First-principles data

At the PBEsol level, the point defect Vac_Ba (q = 0) in Ba2ZnGe2O7 [P-42_1m, no. 113] (24-atom cell, from the pure elements) shows a defect formation energy of 9.96 eV.
At the PET-OMat-S (machine-learned potential) level, the point defect Vac_Mn (q = 0) in Mn2IrPd [C2/m, no. 12] (32-atom cell, from the pure elements) shows a defect formation energy of 1.14 eV.
At the SevenNet-l3i5 (machine-learned potential) level, the point defect Vac_Ta (q = 0) in TaSnS2 [P6_3/mmc, no. 194] (32-atom cell, from the pure elements) shows a defect formation energy of 3.95 eV.
According to PBEsol, the point defect Vac_Al (q = 0) (site 2 of 5) in GaAl5P3As3 [P3m1, no. 156] (48-atom cell, from the pure elements) (remark: doubtful: it includes the strain energy of another functional's geometry) has a defect formation energy of 4.60 eV.
According to PBEsol, the point defect Ga_Be (q = 0) in Be2GaTi3 [P-3m1, no. 164] (36-atom cell, from the pure elements) has a defect formation energy of -0.46 eV.
At the SevenNet-0 (machine-learned potential) level, the point defect Ga_In (q = 0) (site 1 of 2) in InGa2N3 [P3m1, no. 156] (36-atom cell, from the pure elements) shows a defect formation energy of -1.43 eV.
At the SevenNet-0 (machine-learned potential) level, a neutral N vacancy in HfZrCN [P3m1] (36-atom cell, from the pure elements) shows a defect formation energy of 2.96 eV.
According to PBE+D3(BJ), the point defect O_i (q = 0) in Ga2AlN2P [P3m1, no. 156] (36-atom cell, from the pure elements) (remark: doubtful: it includes the strain energy of another functional's geometry) has a defect formation energy of -1.24 eV.
According to PBE, the point defect Vac_N (q = 0) (site 4 of 6) in GaAlN2 [Cm, no. 8] (24-atom cell, from the pure elements) (remark: doubtful: it includes the strain energy of another functional's geometry) has a defect formation energy of 4.26 eV.
According to RPBE, the point defect Vac_N (q = 0) (site 3 of 4) in AlBN2 [Cm, no. 8] (under -0.5% of biaxial strain in the (001) plane (on the ordered crystal's own axes), 32-atom cell, from the pure elements) (remark: doubtful: it includes the strain energy of another functional's geometry) has a defect formation energy of 5.18 eV.
According to r2SCAN, the point defect Si_Ge (q = 0) (site 4 of 6) in SnSi2Ge3 [P3m1, no. 156] (48-atom cell, from the pure elements) has a defect formation energy of 0.07 eV.
According to PBEsol, a neutral Al vacancy (site 3 of 3) in Al2O3 [R-3] (40-atom cell, O-rich) has a defect formation energy of 3.74 eV.